First-principles data

r2SCAN+rVV10 run on cubic Ag₃Zn₃Sn₂S₆ (I4̄3m, #217) finished: density = 5.45 g/cm³, cohesive energy = 3.46 eV/atom
r²SCAN run on rhombohedral VTcO₃ (R3c, #161), (112̄0) surface finished: surface energy = 1.70 J/m²
r²SCAN run on NaAuHfO3 (Imma) finished: computed band gap = 1.83 eV
r²SCAN run on Fe3Ga5O12 (R3) (remark: the magnetic order is undecided) finished: net magnetic moment = 0.25 μB per atom
r²SCAN run on MgHfMn2 (P1) finished: energy above competing phases = 37 meV/atom, cohesive energy = 3.74 eV/atom, states at Fermi level = 0.53 per eV per atom
r²SCAN run on orthorhombic ZnHfWO₆ (Pbcn, #60), gap: HSE06, wavelength: 480, thickness: 500 finished: computed Kane energy of the transition across the least direct gap = 0.05 eV
r²SCAN run on tetragonal SrLaFeTiSiN₃ (P4/nmm, #129) finished: density = 5.53 g/cm³, cohesive energy = 5.57 eV/atom, states at Fermi level = 0.164 per eV per atom
r2SCAN+rVV10 run on cubic Be₃P₂ (beryllium phosphide) (Pn3̄m, #224) finished: formation energy = -0.14 eV per atom
r2SCAN+rVV10 run on orthorhombic SiOSe (Cmc2₁, #36), no spin finished: volume = 20.2 Å³ per atom
r2SCAN+U+rVV10 run on CoCrF7 (I-4) finished: net magnetic moment = 0.00 μB per atom
HSE06 run on orthorhombic Sr₃ScInSb₄ (Pmn2₁, #31) finished: formation energy = -0.98 eV per atom
r2SCAN+rVV10 run on SiB2O5 (C2221), no spin finished: density = 2.35 g/cm³, cohesive energy = 6.67 eV/atom
r²SCAN run on triclinic Ag₃InGeO₅ (P1̄, #2) finished: computed band gap = 0.00 eV
r²SCAN run on Sr2Pb2MnFeTaWO12 (Cc), (001) surface (remark: perhaps lowered by a distortion) finished: surface energy = 0.84 J/m²
r2SCAN+rVV10 run on VCr2CoAs3 (P21/m) finished: density = 6.99 g/cm³, energy above competing phases = 44 meV/atom, cohesive energy = 4.19 eV/atom, states at Fermi level = 0.29 per eV per atom
r2SCAN+U run on orthorhombic Ni₂V₂O₇ (nickel pyrovanadate) (Fdd2, #43) finished: shear modulus = 21 GPa, Young's modulus = 59 GPa